Calculated properties

[SevenNet-0 (machine-learned potential)] BaCuMnTe3 (P21/m): modulus of rigidity (Hill average) = 8.71 GPa, isotropic Young's modulus in the Voigt–Reuss–Hill (VRH) scheme = 23.77 GPa, Poisson's ratio (Hill) = 0.365, longitudinal sound velocity v_l (polycrystalline) = 2.624 km s⁻¹, shear sound speed (polycrystalline) = 1.211 km s⁻¹, Debye temperature from elastic constants = 131.1 K